DFT (LDA) run on orthorhombic CdHg₄SSe₄ (010) in Imm2, orthorhombic, 8.6 Å slab finished: electron affinity (EA) = 4.68 eV